Relaxed structures from a DFT study of these cases, among others:
- a bilayer of GaSe-type In2SeTe (Te-In-In-Se from the bottom) on GaSe-type In2SeTe (Se-In-In-Te from the bottom) in AbbA BaaB stacking; sites lettered from the bottom, anions in capitals
- a bilayer of GaSe-type In2SeTe (Te-In-In-Se from the bottom) on GaSe-type In2SeTe (Se-In-In-Te from the bottom) in AbbA CbbC stacking; sites lettered from the bottom, anions in capitals
- a bilayer of GaSe-type In2SeTe (Te-In-In-Se from the bottom) on GaSe-type In2SeTe (Se-In-In-Te from the bottom) midway between AbbA BaaB and AbbA CbbC stacking; sites lettered from the bottom, anions in capitals
- a bilayer of GaSe-type In2SeTe (Te-In-In-Se from the bottom) on GaSe-type In2SeTe (Se-In-In-Te from the bottom) in AbbA AccA stacking; sites lettered from the bottom, anions in capitals
- a bilayer of GaSe-type In2SeTe (Te-In-In-Se from the bottom) on GaSe-type In2SeTe (Se-In-In-Te from the bottom) sliding from AbbA BaaB to AbbA CbbC stacking; sites lettered from the bottom, anions in capitals
- a bilayer of GaSe-type In2SeTe (Te-In-In-Se from the bottom) on GaSe-type In2SeTe (Se-In-In-Te from the bottom) with its upper layer shifted 1/6 of the cell's long diagonal from AbbA AccA stacking; sites lettered from the bottom, anions in capitals
- a bilayer of GaSe-type In2SeTe (Te-In-In-Se from the bottom) on GaSe-type In2SeTe (Se-In-In-Te from the bottom) with its upper layer shifted 5/12 of the cell's long diagonal from AbbA AccA stacking; sites lettered from the bottom, anions in capitals
- a bilayer of GaSe-type In2SeTe (Te-In-In-Se from the bottom) on GaSe-type In2SeTe (Se-In-In-Te from the bottom) with its upper layer shifted 7/12 of the cell's long diagonal from AbbA AccA stacking; sites lettered from the bottom, anions in capitals

They can include metastable forms, forms that only their symmetry keeps from distorting, and reference structures, such as a clean host or a free molecule. Many lattices were held, and may come from another functional.

A free-standing sheet (4 In, 2 Se and 2 Te atoms), relaxed in r2SCAN+rVV10:
8
Lattice="3.5976 -2.0771 0 3.5976 2.0771 0 0 0 29" pbc="T T F"
Se 0 0 6.945
In 2.398 0 8.143
In 2.398 0 10.928
Te 0 0 12.397
Te 0 0 16.603
In 4.797 0 18.072
In 4.797 0 20.857
Se 0 0 22.055

A free-standing sheet (4 In, 2 Se and 2 Te atoms), relaxed in r2SCAN+rVV10 with the layers' lateral shift held:
8
Lattice="3.5976 -2.0771 0 3.5976 2.0771 0 0 0 29" pbc="T T F"
Se 0.025 0 7.113
In 2.424 0 8.311
In 2.376 0 11.096
Te 7.168 0 12.566
Te 1.227 0 16.434
In 6.018 0 17.904
In 5.971 0 20.689
Se 1.174 0 21.887

A free-standing sheet (4 In, 2 Se and 2 Te atoms), relaxed in r2SCAN+rVV10:
8
Lattice="3.5976 -2.0771 0 3.5976 2.0771 0 0 0 29" pbc="T T F"
Se 0 0 7.326
In 2.398 0 8.523
In 2.398 0 11.308
Te 0 0 12.779
Te 2.398 0 16.221
In 0 0 17.692
In 0 0 20.477
Se 2.398 0 21.674

A free-standing sheet (4 In, 2 Se and 2 Te atoms), relaxed in r2SCAN+rVV10 with the layers' lateral shift held:
8
Lattice="3.5976 -2.0771 0 3.5976 2.0771 0 0 0 29" pbc="T T F"
Se 7.181 0 7.292
In 2.383 0 8.489
In 2.413 0 11.274
Te 0.015 0 12.744
Te 2.983 0 16.256
In 0.585 0 17.726
In 0.615 0 20.511
Se 3.012 0 21.708

A free-standing sheet (4 In, 2 Se and 2 Te atoms), relaxed in r2SCAN+rVV10 with the layers' lateral shift held:
8
Lattice="3.5976 -2.0771 0 3.5976 2.0771 0 0 0 29" pbc="T T F"
Se 7.189 0 7.258
In 2.392 0 8.455
In 2.406 0 11.241
Te 0.005 0 12.711
Te 3.592 0 16.289
In 1.192 0 17.759
In 1.206 0 20.545
Se 3.604 0 21.742

A free-standing sheet (4 In, 2 Se and 2 Te atoms), relaxed in r2SCAN+rVV10 with the layers' lateral shift held:
8
Lattice="3.5976 -2.0771 0 3.5976 2.0771 0 0 0 29" pbc="T T F"
Se 0.006 0 7.289
In 2.405 0 8.486
In 2.394 0 11.271
Te 7.187 0 12.74
Te 4.205 0 16.26
In 1.803 0 17.729
In 1.792 0 20.514
Se 4.191 0 21.711

A free-standing sheet (4 In, 2 Se and 2 Te atoms), relaxed in r2SCAN+rVV10:
8
Lattice="3.5976 -2.0771 0 3.5976 2.0771 0 0 0 29" pbc="T T F"
Se 0 0 7.328
In 2.398 0 8.526
In 2.398 0 11.311
Te 0 0 12.78
Te 4.797 0 16.22
In 2.398 0 17.689
In 2.398 0 20.474
Se 4.797 0 21.672

A free-standing sheet (4 In, 2 Se and 2 Te atoms), relaxed in r2SCAN+rVV10 with the layers' lateral shift held:
8
Lattice="3.5976 -2.0771 0 3.5976 2.0771 0 0 0 29" pbc="T T F"
Se 7.175 0 7.106
In 2.377 0 8.304
In 2.416 0 11.089
Te 0.024 0 12.559
Te 5.972 0 16.441
In 3.58 0 17.911
In 3.619 0 20.696
Se 6.017 0 21.894

A free-standing sheet (4 In, 2 Se and 2 Te atoms), relaxed in rev-vdW-DF2:
8
Lattice="3.6227 -2.0915 0 3.6227 2.0915 0 0 0 29" pbc="T T F"
Se 0 0 6.941
In 2.415 0 8.159
In 2.415 0 10.962
Te 0 0 12.45
Te 0 0 16.55
In 4.83 0 18.038
In 4.83 0 20.841
Se 0 0 22.059

A free-standing sheet (4 In, 2 Se and 2 Te atoms), relaxed in rev-vdW-DF2 with the layers' lateral shift held:
8
Lattice="3.6227 -2.0915 0 3.6227 2.0915 0 0 0 29" pbc="T T F"
Se 0.029 0 7.117
In 2.445 0 8.334
In 2.388 0 11.137
Te 7.212 0 12.625
Te 1.24 0 16.375
In 6.064 0 17.863
In 6.008 0 20.666
Se 1.178 0 21.883

A free-standing sheet (4 In, 2 Se and 2 Te atoms), relaxed in rev-vdW-DF2:
8
Lattice="3.6227 -2.0915 0 3.6227 2.0915 0 0 0 29" pbc="T T F"
Se 0 0 7.334
In 2.415 0 8.551
In 2.415 0 11.355
Te 0 0 12.845
Te 2.415 0 16.155
In 0 0 17.645
In 0 0 20.449
Se 2.415 0 21.666

A free-standing sheet (4 In, 2 Se and 2 Te atoms), relaxed in rev-vdW-DF2 with the layers' lateral shift held:
8
Lattice="3.6227 -2.0915 0 3.6227 2.0915 0 0 0 29" pbc="T T F"
Se 7.227 0 7.31
In 2.396 0 8.527
In 2.433 0 11.331
Te 0.019 0 12.819
Te 3 0 16.181
In 0.586 0 17.669
In 0.623 0 20.473
Se 3.037 0 21.69

A free-standing sheet (4 In, 2 Se and 2 Te atoms), relaxed in rev-vdW-DF2 with the layers' lateral shift held:
8
Lattice="3.6227 -2.0915 0 3.6227 2.0915 0 0 0 29" pbc="T T F"
Se 7.239 0 7.269
In 2.408 0 8.486
In 2.423 0 11.291
Te 0.005 0 12.779
Te 3.617 0 16.221
In 1.2 0 17.709
In 1.214 0 20.514
Se 3.629 0 21.731

A free-standing sheet (4 In, 2 Se and 2 Te atoms), relaxed in rev-vdW-DF2 with the layers' lateral shift held:
8
Lattice="3.6227 -2.0915 0 3.6227 2.0915 0 0 0 29" pbc="T T F"
Se 0.01 0 7.321
In 2.425 0 8.538
In 2.407 0 11.342
Te 7.232 0 12.829
Te 4.239 0 16.171
In 1.819 0 17.658
In 1.801 0 20.462
Se 4.216 0 21.679

A free-standing sheet (4 In, 2 Se and 2 Te atoms), relaxed in rev-vdW-DF2:
8
Lattice="3.6227 -2.0915 0 3.6227 2.0915 0 0 0 29" pbc="T T F"
Se 0 0 7.373
In 2.415 0 8.59
In 2.415 0 11.393
Te 0 0 12.88
Te 4.83 0 16.12
In 2.415 0 17.607
In 2.415 0 20.41
Se 4.83 0 21.627

A free-standing sheet (4 In, 2 Se and 2 Te atoms), relaxed in rev-vdW-DF2 with the layers' lateral shift held:
8
Lattice="3.6227 -2.0915 0 3.6227 2.0915 0 0 0 29" pbc="T T F"
Se 7.22 0 7.108
In 2.39 0 8.326
In 2.437 0 11.129
Te 0.028 0 12.617
Te 6.009 0 16.383
In 3.601 0 17.871
In 3.648 0 20.674
Se 6.063 0 21.892

A free-standing sheet (4 In, 2 Se and 2 Te atoms), relaxed in optB86b-vdW:
8
Lattice="3.6107 -2.0846 0 3.6107 2.0846 0 0 0 29" pbc="T T F"
Se 0 0 6.946
In 2.407 0 8.17
In 2.407 0 10.966
Te 0 0 12.459
Te 0 0 16.541
In 4.814 0 18.034
In 4.814 0 20.83
Se 0 0 22.054

A free-standing sheet (4 In, 2 Se and 2 Te atoms), relaxed in optB86b-vdW with the layers' lateral shift held:
8
Lattice="3.6107 -2.0846 0 3.6107 2.0846 0 0 0 29" pbc="T T F"
Se 0.031 0 7.118
In 2.439 0 8.341
In 2.379 0 11.138
Te 7.187 0 12.631
Te 1.238 0 16.369
In 6.046 0 17.862
In 5.986 0 20.659
Se 1.173 0 21.882

A free-standing sheet (4 In, 2 Se and 2 Te atoms), relaxed in optB86b-vdW:
8
Lattice="3.6107 -2.0846 0 3.6107 2.0846 0 0 0 29" pbc="T T F"
Se 0 0 7.333
In 2.407 0 8.556
In 2.407 0 11.354
Te 0 0 12.848
Te 2.407 0 16.152
In 0 0 17.646
In 0 0 20.444
Se 2.407 0 21.667

A free-standing sheet (4 In, 2 Se and 2 Te atoms), relaxed in optB86b-vdW with the layers' lateral shift held:
8
Lattice="3.6107 -2.0846 0 3.6107 2.0846 0 0 0 29" pbc="T T F"
Se 7.203 0 7.307
In 2.388 0 8.53
In 2.425 0 11.327
Te 0.019 0 12.82
Te 2.99 0 16.18
In 0.584 0 17.673
In 0.621 0 20.47
Se 3.027 0 21.693

A free-standing sheet (4 In, 2 Se and 2 Te atoms), relaxed in optB86b-vdW with the layers' lateral shift held:
8
Lattice="3.6107 -2.0846 0 3.6107 2.0846 0 0 0 29" pbc="T T F"
Se 7.215 0 7.268
In 2.4 0 8.491
In 2.415 0 11.289
Te 0.006 0 12.782
Te 3.605 0 16.218
In 1.196 0 17.711
In 1.21 0 20.509
Se 3.617 0 21.732

A free-standing sheet (4 In, 2 Se and 2 Te atoms), relaxed in optB86b-vdW with the layers' lateral shift held:
8
Lattice="3.6107 -2.0846 0 3.6107 2.0846 0 0 0 29" pbc="T T F"
Se 0.01 0 7.316
In 2.417 0 8.539
In 2.399 0 11.337
Te 7.209 0 12.828
Te 4.225 0 16.172
In 1.813 0 17.663
In 1.795 0 20.461
Se 4.202 0 21.684

A free-standing sheet (4 In, 2 Se and 2 Te atoms), relaxed in optB86b-vdW:
8
Lattice="3.6107 -2.0846 0 3.6107 2.0846 0 0 0 29" pbc="T T F"
Se 0 0 7.359
In 2.407 0 8.582
In 2.407 0 11.38
Te 0 0 12.872
Te 4.814 0 16.128
In 2.407 0 17.62
In 2.407 0 20.418
Se 4.814 0 21.641

A free-standing sheet (4 In, 2 Se and 2 Te atoms), relaxed in optB86b-vdW with the layers' lateral shift held:
8
Lattice="3.6107 -2.0846 0 3.6107 2.0846 0 0 0 29" pbc="T T F"
Se 7.195 0 7.11
In 2.38 0 8.333
In 2.431 0 11.13
Te 0.03 0 12.622
Te 5.987 0 16.378
In 3.587 0 17.87
In 3.638 0 20.667
Se 6.045 0 21.89

A free-standing sheet (4 In, 2 Se and 2 Te atoms), relaxed in LDA:
8
Lattice="3.5477 -2.0483 0 3.5477 2.0483 0 0 0 28" pbc="T T F"
Se 0 0 6.59
In 2.365 0 7.789
In 2.365 0 10.528
Te 0 0 11.994
Te 0 0 16.006
In 4.73 0 17.472
In 4.73 0 20.211
Se 0 0 21.41

A free-standing sheet (4 In, 2 Se and 2 Te atoms), relaxed in LDA with the layers' lateral shift held:
8
Lattice="3.5477 -2.0483 0 3.5477 2.0483 0 0 0 28" pbc="T T F"
Se 0.021 0 6.761
In 2.386 0 7.959
In 2.347 0 10.699
Te 7.072 0 12.167
Te 1.206 0 15.833
In 5.931 0 17.301
In 5.892 0 20.041
Se 1.162 0 21.239

A free-standing sheet (4 In, 2 Se and 2 Te atoms), relaxed in LDA:
8
Lattice="3.5477 -2.0483 0 3.5477 2.0483 0 0 0 28" pbc="T T F"
Se 0 0 7.004
In 2.365 0 8.202
In 2.365 0 10.943
Te 0 0 12.414
Te 2.365 0 15.586
In 0 0 17.057
In 0 0 19.798
Se 2.365 0 20.996

A free-standing sheet (4 In, 2 Se and 2 Te atoms), relaxed in LDA with the layers' lateral shift held:
8
Lattice="3.5477 -2.0483 0 3.5477 2.0483 0 0 0 28" pbc="T T F"
Se 7.079 0 6.974
In 2.348 0 8.173
In 2.381 0 10.913
Te 0.017 0 12.383
Te 2.939 0 15.617
In 0.575 0 17.087
In 0.608 0 19.827
Se 2.973 0 21.026

A free-standing sheet (4 In, 2 Se and 2 Te atoms), relaxed in LDA with the layers' lateral shift held:
8
Lattice="3.5477 -2.0483 0 3.5477 2.0483 0 0 0 28" pbc="T T F"
Se 7.088 0 6.933
In 2.357 0 8.132
In 2.374 0 10.872
Te 0.007 0 12.342
Te 3.541 0 15.658
In 1.174 0 17.128
In 1.19 0 19.868
Se 3.555 0 21.067

A free-standing sheet (4 In, 2 Se and 2 Te atoms), relaxed in LDA with the layers' lateral shift held:
8
Lattice="3.5477 -2.0483 0 3.5477 2.0483 0 0 0 28" pbc="T T F"
Se 0.006 0 6.985
In 2.371 0 8.183
In 2.361 0 10.924
Te 7.087 0 12.392
Te 4.148 0 15.608
In 1.778 0 17.076
In 1.768 0 19.817
Se 4.133 0 21.015

A free-standing sheet (4 In, 2 Se and 2 Te atoms), relaxed in LDA:
8
Lattice="3.5477 -2.0483 0 3.5477 2.0483 0 0 0 28" pbc="T T F"
Se 0 0 7.036
In 2.365 0 8.233
In 2.365 0 10.975
Te 0 0 12.444
Te 4.73 0 15.556
In 2.365 0 17.025
In 2.365 0 19.767
Se 4.73 0 20.964

A free-standing sheet (4 In, 2 Se and 2 Te atoms), relaxed in LDA with the layers' lateral shift held:
8
Lattice="3.5477 -2.0483 0 3.5477 2.0483 0 0 0 28" pbc="T T F"
Se 7.081 0 6.753
In 2.35 0 7.952
In 2.377 0 10.692
Te 0.017 0 12.159
Te 5.895 0 15.841
In 3.535 0 17.308
In 3.563 0 20.048
Se 5.928 0 21.247

A free-standing sheet (4 In, 2 Se and 2 Te atoms), relaxed in r2SCAN+rVV10 with the layers' lateral shift held:
8
Lattice="3.5976 -2.0771 0 3.5976 2.0771 0 0 0 29" pbc="T T F"
Se 3.593 2.053 7.198
In 2.394 -0.025 8.396
In 2.403 0.022 11.181
Te 3.601 -2.049 12.651
Te 3.594 0.492 16.349
In 1.194 0.497 17.819
In 1.204 0.544 20.604
Se 3.602 0.544 21.802
